Simulation summary

Within r²SCAN+rVV10, As4Te4 (space group P2_1/c) is found to have an E_form of 0.06 eV/atom. Within r²SCAN+rVV10, YMg2O2(PO4) (space group Cmc2_1) is found to have a density of 3.84 g/cc, a decomposition energy (negative if stable) of 115 meV per atom and a cohesive energy per atom of 5.97 eV/atom. Within HSE06, GaSbS3 (space group Pnma) is found to have a computed Eg^dir of 2.23 eV and a computed band gap including spin-orbit coupling of 2.04 eV. Within r²SCAN+rVV10, TbInSb2 (space group P3m1) is found to have an E_form of -0.78 eV/atom.